PBEsol gives Ge1 Li4 O6 Si1 [Cm] (uniaxial [001] strain of -2.4%) a longest distance from Si to its first shell of neighbours of 1.698 Å and a mean transverse strain of 0.697 %. r2SCAN+D3(BJ) predicts that alpha-zirconium nitride bromide (biaxial ε_∥ = +1.6%, (001) plane) has a mean in-plane stress, positive in tension of 3.145 GPa. PET-OMat-S (machine-learned potential) gives Sn2NCl [P-4m2] a formation energy of -0.1 eV/atom. PBE+D3(BJ) gives AlBN2 [R3] a calculated band gap of 2.1 eV. PBE+U predicts that Fe1 Lu1 O5 Sr2 [Ima2] has a lattice constant a of 15.30 Å, a lattice constant b of 6.122 Å and a lattice constant c of 5.943 Å. PBE+U predicts that B10 Co1 Eu2 [Pbam] has a formation energy of -0.4 eV/atom. PET-MAD-S 1.6 (machine-learned potential) predicts that Li4AlTaO6 [Amm2] (-1.5% biaxial strain in the (100) plane) has a volume of 10 Å³/atom. SevenNet-0 (machine-learned potential) predicts that Pt2 Y1 Zr1 [Amm2] (remark: without LO-TO splitting) has a highest zone-center phonon frequency of 142 cm-1.